DFT results

We ran r2SCAN on a self-trapped electron in Pb6B10O21 (P-1) and found that its E$_{trap}$ is 0.71 eV, its level depth from the CBM (E$_{CBM}$ − E) is 1.98 eV and its strain energy of the distorted lattice is 1.27 eV.
We ran r2SCAN+rVV10 on a self-trapped electron in Rb2(OH)Br (P21/m) (remark: no self-trapped carrier was found) and found that its E$_{trap}$ is 0.00 eV.
When a small hole polaron in BaTeO$_{3}$ (barium tellurite) (P2$_{1}$/m, No. 11) is calculated with r2SCAN, the E$_{trap}$ is 0.49 eV, the trap level above the valence band edge is 1.56 eV and the strain energy of the distorted lattice is 1.07 eV.
We ran r2SCAN on a small hole polaron in MgSeO$_{3}$ (magnesium selenite) (Pnma, No. 62) and found that its E$_{trap}$ is 0.47 eV, its trap level above the valence band edge is 1.41 eV, its strain energy of the distorted lattice is 0.94 eV and its migration barrier is 0.16 eV.
We ran r2SCAN on a self-trapped hole in BaPd(SO4)2 (C2/m) and found that its E$_{trap}$ is 0.43 eV, its trap level above the valence band edge is 1.14 eV, its strain energy of the distorted lattice is 0.71 eV and its migration barrier is 0.10 eV.
When an excess electron self-trapped as a small polaron in MgCdTe$_{2}$ (P$\bar{4}$m2, No. 115) is calculated with r2SCAN+rVV10 (remark: no self-trapped carrier was found), the E$_{trap}$ is 0.00 eV.
When an excess electron self-trapped as a small polaron in Ag$_{2}$GaBSe$_{4}$ (I$\bar{4}$, No. 82) is calculated with r2SCAN (remark: no self-trapped carrier was found), the E$_{trap}$ is 0.00 eV.
When a small hole polaron in YBiO$_{4}$ (P2/c, No. 13) is calculated with r2SCAN, the E$_{trap}$ is 0.31 eV, the trap level above the valence band edge is 0.97 eV and the strain energy of the distorted lattice is 0.66 eV.
When a self-trapped electron in NaP15 (P-1) is calculated with r2SCAN+rVV10 (remark: no self-trapped carrier was found), the E$_{trap}$ is 0.00 eV.
When a self-trapped electron in ZnAs (Pbca) is calculated with r2SCAN (remark: no self-trapped carrier was found), the E$_{trap}$ is 0.00 eV.
We ran r2SCAN+rVV10 on a self-trapped hole in Ag3SbSe4 (Pmn21) (remark: no self-trapped carrier was found) and found that its E$_{trap}$ is 0.00 eV.
We ran r2SCAN+rVV10 on an excess electron self-trapped as a small polaron in Ag$_{2}$GaAlTe$_{4}$ (I$\bar{4}$, No. 82) (remark: no self-trapped carrier was found) and found that its E$_{trap}$ is 0.00 eV.